First-principles data

Crystal; Space group; Case; Method; Remark; Result
La5O2NS4; C2/m, #12; Vac_{S}, site 4i at 0.34 0 0.76; r2SCAN with HSE06 band edges; further charges may be stable; "number of unpaired electrons in the +2 charge state 0.00; number of unpaired electrons in the +1 charge state 1; number of unpaired electrons in the 0 charge state 2"
GeP2; Pbam, #55; Si_{P}, site 4h at 0.11 0.61 0.5; r2SCAN+rVV10 with HSE06 band edges; -; "zero-phonon line for electron capture in charge state 0 0.85 eV; E_rel (e⁻ capture at q = 0) 0.27 eV; mean energy of the phonons coupled to electron capture by a center of charge 0 27 meV; lower bound to the Huang-Rhys S factor for electron capture at a centre in charge state 0 9.8; configuration-coordinate crossing-point barrier for electron capture by the 0 charge state 0.32 eV; luminescence peak if a centre of charge 0 captures an electron radiatively 0.59 eV"